Computed values

DFT (LDA) run on HfZrS3Se, point defect P_S (site 1 of 3) in a sheet, with 16.7% phosphorus finished: theoretical max. energy gap near E_F = 0.293 eV, theoretical HOMO-LUMO gap = 0.000 eV
DFT-r2SCAN run on baddeleyite-type TaNO, point defect Cl_O, 1 of 8 replaced finished: theoretical max. energy gap near E_F = 1.941 eV, theoretical HOMO-LUMO gap = 0.000 eV; vs observed: undoped TaNO (P21/c): band gap 2.5 eV